We ran scalar-relativistic CCSD(T) on a pair of neutral Tc and Os atoms in vacuum (b = 0 trajectory on the lowest electronic state found, as a function of relative translational energy) (remark: not checked against measurements; lacks spin-orbit coupling, which matters here) and found that its r_min(E = 10 eV) is 1.535 Å and its r_min(E = 30 eV) is 1.377 Å.
When a pair of neutral Os and Ir atoms in vacuum (b = 0 trajectory on the lowest electronic state found, as a function of relative translational energy) is calculated with scalar-relativistic LDA (remark: not checked against measurements; lacks spin-orbit coupling, which matters here), the r_min(E = 1 eV) is 1.682 Å, the r_min(E = 3 eV) is 1.646 Å, the r_min(E = 10 eV) is 1.555 Å, the r_min(E = 30 eV) is 1.415 Å and the r_min(E = 100 eV) is 1.209 Å.
When a pair of neutral Sc and La atoms in vacuum (b = 0 trajectory on the lowest electronic state found, as a function of relative translational energy) is calculated with scalar-relativistic CCSD(T) (remark: not checked against measurements), the r_min(E = 3000 eV) is 0.4292 Å.
We ran scalar-relativistic Hartree-Fock on a pair of neutral Ta and Pb atoms in vacuum (b = 0 trajectory on the lowest electronic state found, as a function of relative translational energy) (remark: not checked against measurements; lacks spin-orbit coupling, which matters here) and found that its r_min(E = 1 eV) is 2.300 Å, its r_min(E = 3 eV) is 2.164 Å, its r_min(E = 10 eV) is 1.898 Å, its r_min(E = 30 eV) is 1.612 Å and its r_min(E = 100 eV) is 1.299 Å.
When a pair of neutral Y and Sn atoms in vacuum (b = 0 trajectory on the lowest electronic state found, as a function of relative translational energy) is calculated with scalar-relativistic CCSD(T) (remark: not checked against measurements), the r_min(E = 1 eV) is 2.178 Å, the r_min(E = 3 eV) is 2.040 Å, the r_min(E = 10 eV) is 1.802 Å, the r_min(E = 30 eV) is 1.533 Å, the r_min(E = 100 eV) is 1.216 Å and the r_min(E = 300 eV) is 0.943 Å.
When a pair of neutral Ti and Re atoms in vacuum (b = 0 trajectory on the lowest electronic state found, as a function of relative translational energy) is calculated with scalar-relativistic CCSD(T) (remark: not checked against measurements), the r_min(E = 300 eV) is 0.839 Å, the r_min(E = 1000 eV) is 0.625 Å and the r_min(E = 3000 eV) is 0.4474 Å.